{"compound": "Si0.5Ge0.5(100)-(2×1) with one Cl per dimer atom", "system": "etch step (*Si)2(*SiCl)GeCl → the surface without it + GeCl2(g) (GeCl2 leaving, with its neighbour's Cl), reactant-state bonds at one Ge centre: r(Ge–Cl) = 2.16 Å, r(Ge–Si) = 2.40/2.41/2.46 Å, cell area = 1.22 nm²", "method": "r2SCAN+rVV10", "remark": "for the first to leave a perfect terrace; one random arrangement of the alloy; other bonds change too", "zero-point correction to the reaction energy to the separated products [eV]": -0.10}
{"compound": "clean Si(001)-(2×1)", "system": "reaction GaCl3(g) → GaCl2* + Cl* (dissociative adsorption; the two halves go to the two atoms of one dimer) at whichever two nearby dimer atoms give the lowest path (bare Si and bare Si), lateral cell area of 2.36 nm²", "method": "r2SCAN+rVV10", "ZPE(product) − ZPE(separated reactants) [eV]": 0.04}
{"compound": "Al2SiO5 in the amorphous state", "system": "reaction Al-O + HF → Al-F + H-O of one molecule with one Al-O bond, single typical site: bond length 1.75 Å, Al under attack with 4 O neighbors, departing O with 3 Al neighbors and angles to the bond of 93° and 146°", "method": "r2SCAN+rVV10", "remark": "a learned potential made the glass; other bonds change too", "ZPE correction to ΔE_rxn (relative to the separated gas molecule and glass) [eV]": 0.14}
{"compound": "α-cristobalite SiO2(101) with 4.9 Q3 silanols (single Si-OH) per nm²", "system": "reaction O-Sn(NMe2)3* → O-SnH(NMe2)2* + MeN=CH2 (β-hydride elimination; following O-H* + Sn(NMe2)4 → O-Sn(NMe2)3* + HNMe2; the grafted Sn is bonded to one O of the surface), lateral cell area of 1.63 nm²", "method": "r2SCAN+rVV10", "remark": "other bonds change too", "zero-point energy correction to the reaction energy to the separated products [eV]": -0.20}
{"compound": "otherwise clean Si(001)-2×1, with one C atom in the nearest like top site that isn't bonded to the site", "system": "reaction SiH2* → SiH* + H* (decomposition of an adsorbed fragment; the group's H moves to a surface Si atom that is bonded to its site) bridging neighbouring atoms of two dimers in one row (Si and Si), 2.36 nm² cell", "method": "r2SCAN+rVV10", "remark": "a state with two lone dangling bonds may have a lower, spin-polarized form", "zero-point correction to ΔE_rxn [eV]": -0.01}